Simulation summary

1. Fe6 Ge6 Li1 in P6/mmm, no. 191: r2SCAN largest atomic moment 2.39 μB, magnetisation 0.00 T, size of the spin polarisation at Fermi level 0.00 %, lead of parallel spins over the best other order -37 meV per magnetic atom
2. As1 Mn1 Ni5 in P4/mmm, no. 123: r2SCAN largest atomic moment 3.68 μB, magnetisation 0.68 T, size of the spin polarisation at Fermi level 20 %, lead of parallel spins over the best other order 7 meV per magnetic atom
3. Co1 Ru1 Sc1 in Imma, no. 74: r2SCAN (remark: the magnetic order is undecided) largest atomic moment 1.58 μB, magnetisation 0.00 T, size of the spin polarisation at Fermi level 0.00 %, lead of parallel spins over the best other order -3 meV per magnetic atom
4. Mn3 P6 Pd20 in Fm3̄m, no. 225: r2SCAN (remark: the magnetic order is undecided) largest atomic moment 4.46 μB, magnetisation 0.13 T, size of the spin polarisation at Fermi level 8 %, lead of parallel spins over the best other order 0.0 meV per magnetic atom
5. Bi4 Fe3 O12 Sc1 in C2, no. 5: r2SCAN largest atomic moment 3.86 μB, magnetisation 0.00 T, lead of parallel spins over the best other order -177 meV per magnetic atom
6. Au1 Co2 Dy5 in I4/mcm, no. 140: r2SCAN (remark: 4f moments left out) largest atomic moment 1.02 μB, magnetisation 0.00 T, size of the spin polarisation at Fermi level 0.00 %, lead of parallel spins over the best other order -20 meV per magnetic atom
7. NaO in Pm-3m: r2SCAN largest atomic moment 1.02 μB, magnetisation 0.52 T, size of the spin polarisation at Fermi level 100 %, lead of parallel spins over the best other order 21 meV per magnetic atom
8. Ag2CuFeO4 in P2/m: r2SCAN+U largest atomic moment 3.99 μB, magnetisation 0.00 T, lead of parallel spins over the best other order -16 meV per magnetic atom
9. As6 Cu11 O26 in P1̄, no. 2: r2SCAN+U (remark: the magnetic order is undecided) largest atomic moment 0.73 μB, magnetisation 0.12 T, lead of parallel spins over the best other order -10 meV per magnetic atom
10. Co1 Cs2 O3 in Cmce, no. 64: r2SCAN+U largest atomic moment 2.84 μB, magnetisation 0.00 T, lead of parallel spins over the best other order -243 meV per magnetic atom
11. B2 Co3 Sm1 in P6/mmm, no. 191: r2SCAN (remark: 4f moments left out) largest atomic moment 0.68 μB, magnetisation 0.00 T, size of the spin polarisation at Fermi level 0.00 %, lead of parallel spins over the best other order -21 meV per magnetic atom; vs experiment: saturation moment per atom 0.0297 μB
12. Ga1 Na1 O4 V1 in P2/c, no. 13: r2SCAN+U (remark: the magnetic order is undecided) largest atomic moment 0.77 μB, magnetisation 0.00 T, lead of parallel spins over the best other order -1 meV per magnetic atom